With r²SCAN+rVV10, we obtain for PCl3 adsorbed on the hydroxylated α-Al2O3 (0001) surface (15.3 bridging OH nm⁻²) (associative (non-dissociative) adsorption at 0.73 nm⁻²) (remark: not checked against measurements; at best metastable, as a reacted form is lower in r2SCAN+rVV10) an Ead (negative values indicate attraction to the surface) of -0.57 eV.
Calculations on S on O's site next to a vacancy of O in alpha-quartz SiO2 in P3221 (net spin 1 μB at charge -1 and 0 μB at charge -2, in a metastable form at charge -2) with DD-r²SCAN (remark: the same atoms are lower as another defect; such values missed their lab check) yield a full width at half maximum of the emission band at 0 K for hole capture at charge -2 of 0.70 eV.
With B2GP-PLYP-D3(BJ)//ωB97X-D3(BJ), we obtain for gaseous Ni(vtms)(CO)2 (name: dicarbonyl(vinyltrimethylsilane)nickel) (remark: not checked against measurements) a vertical electron affinity (VEA) of -0.02 eV, an AEA of 0.30 eV and a vertical detachment energy of the anion of 0.55 eV.
With rev-vdW-DF2, we obtain for gaseous Ga(iPr-guan)3 (from the crystal with space group P-1, 2 formula units per primitive cell, hypothetical packing copied from the In analogue) a molecular dipole moment of 0.02 D and a mean bond length ⟨d(Ga–N)⟩ of 2.111 Å.
With rev-vdW-DF2, we obtain for Si2 adsorbed on Ru(10-15) (remark: an adsorbate's atoms are at most weakly bonded to each other) a nearest surface Ru distance from adsorbate Si of 2.41 Å and an intra-adsorbate Si–Si bond length of 2.87 Å.
Calculations on the vacancy–vacancy complex (V_{Si}–V_{Si}) in diamond cubic Si (total spin moment of 1 μB in the +1 charge state and 0 μB in the 0 charge state) with HSE06 (remark: may be a broken-symmetry spin state; such values missed their lab check) yield a spectral width of the emission at T = 0 K (e⁻ capture, initial q = +1) of 0.12 eV and a full width at half maximum of the emission band at 0 K for hole capture at charge 0 of 0.06 eV.
With ωB97M-V//ωB97X-D3(BJ), we obtain for cleavage of free SnOF2⁺ into SnF2 and O with the charge retained on the O fragment (remark: not checked against measurements) a ΔE of dissociation at 0 K of 4.89 eV.
With r²SCAN+rVV10, we obtain for ZB Al0.75Sc0.25N containing 2.08% calcium and 2.08% zirconium (cation basis) (no applied stress, one SQS realization with cell contents Al34Sc12ZrCaN48) an ECN(Zr) of 4.0, an average bond length lav of Zr of 2.061 Å, an ECN(N) of 3.8 and an average bond length lav of N of 1.942 Å.
Calculations on one Ne atom in a-HfO2 (min.-energy site, 1 cell, d(center–nearest atom) = 2.33 Å in pristine glass, min. contact d(Ne···O) = 2.44 Å) with r²SCAN+rVV10 (remark: not checked against measurements; a learned potential made the glass; bonds of the glass change; a structure isn't fully relaxed) yield an E_sol (vs. free gas, < 0 if bound) of 0.35 eV and a ZPE correction to the solution energy of 0.04 eV.
Calculations on Ir(CH2CHCH2)(CO)3* + O* → Ir(CH2CHCH2)(CO)2* + CO2* on Ir(111) with r²SCAN+rVV10//rev-vdW-DF2 (remark: the same calculation in rev-vdW-DF2 missed its lab check; a bond is so stretched that an adsorbate may be little more than its pieces; a ligand is bound by another atom than usual; a lower path, on which other bonds change too, may exist; only an estimate, as no saddle converged; further bonds break past the saddle) yield an Ea relative to separately adsorbed reactants of 1.19 eV.
Calculations on an unsupported (0001) film with a thickness of 3.02 nm, made of MoP in P-6m2, no. 187 (19 atomic planes, top and bottom surfaces terminated by molybdenum) with PBEsol + non-self-consistent spin-orbit coupling on rescaled r²SCAN geometries yield a Fermi-level DOS per atom of 0.538 states/(eV atom).
Calculations on diffusion of the Co self-interstitial along the coincidence interface of Si-terminated CoSi2(111) with Ru(0001) (commensurate 7:13 supercell, rotated 5.2°, with Ru strained 2%/2%) with r2SCAN (remark: this method missed its lab check; an idealized interface) yield an E_segr vs the same defect in bulk CoSi2 (<0 = bound) of -0.38 eV.
With CCSD(T)//ωB97X-D3(BJ), we obtain for the homogeneous gas reaction in which Pt(CH2CHCH2)2 and SiH2Cl2 swap ligands to yield Pt(CH2CHCH2)Cl and SiH2ClCH2CHCH2 (remark: not checked against measurements) a H(products) − H(reactants) at 298 K of 67.6 kJ/mol.
Calculations on a Ga atom (bonded to 4 O; 3.90 Å from the defect) (the lower in coupling of 2 such) at an O vacancy holding one H (charge -1; as H on metal; the missing O was bonded to 3 Ga; nearest metals Ga at 1.5 Å, Ga at 1.6 Å, Ga at 2.1 Å, Ga at 2.7 Å and Ga at 3.4 Å) in amorphous In-Ga-Zn oxide (In:Ga:Zn = 1:4:1) with LAK on r²SCAN geometries (remark: such values missed their lab check; a learned potential made the glass; metals trap two of the electrons, and in HSE06 such forms are almost never as stable as charge +1) yield a ⁷¹Ga quadrupole coupling C_Q (eQV_zz/h) of 17.0 MHz.
With HSE06, we obtain for the Zn–N complex (Zn_{Ga}–N_{O}) in InGaZnO4 in P2/m, no. 10 (Ga and Zn ordered in rows, charge +3, spin 1/2, on the O site with 1 Ga and 3 In at a mean 2.15 Å, about C1 symmetry, nucleus: Zn with 4 O at 1.88 to 2.07 Å, part of the defect, 2.74 Å from the atom with the most spin) (remark: the isotropic part lacks core polarization) an isotropic hyperfine coupling constant of ⁶⁷Zn of 2.76 MHz and a ⁶⁷Zn anisotropic hyperfine constant b (A∥ = a + 2b) of 0.54 MHz.
Calculations on monolayer puckered GeS (free-standing) containing Cl_S with r²SCAN+rVV10 (remark: the same atoms are lower as another defect; a lower bound, as the guest's own compounds aren't counted; not checked against measurements) yield a neutral defect formation energy (Ge-rich, Cl from Cl2 gas) of 0.23 eV and a neutral defect formation energy (S-rich, Cl from Cl2 gas) of 0.55 eV.